Calculated properties

B2GP-PLYP-D3(BJ)//ωB97X-D3(BJ) gives the gas-phase dissociative ionization e⁻ + InMe2(OiPr) → InMe2⁺ + OiPr + 2 e⁻ (remark: not checked against measurements) an Eth (thermochemical, 0 K) of 9.30 eV.